Q: What does HSE06 hybrid DFT give for a slab model of the (11-20) surface of Ag3 Pt1 (around 8 Å thick, {110} surface in the parent cubic setting)?
A: The theoretical band gap is 0.00 eV.